Calculated properties

| crystal | symmetry | case | theory | result |
|---|---|---|---|---|
| Ba2BN2F | Pnma, orthorhombic | - | HSE06 hybrid DFT | electronic permittivity 3.48; refractive index 1.87; birefringence 0.119; reflectance below the gap 0.091; electronic polarisability 12.7 Å³ per formula unit |
| Sr3CaO4 (strontium calcium oxide) | Pm-3m, cubic | p-type transport | HSE06 + spin-orbit coupling | Seebeck coefficient at 300 K (doping 1e+18 per cm³) 670 μV/K; Seebeck coefficient at 300 K (doping 1e+19 per cm³) 473 μV/K; Seebeck coefficient at 300 K (doping 1e+20 per cm³) 286 μV/K; Seebeck coefficient at 300 K (doping 1e+21 per cm³) 146 μV/K |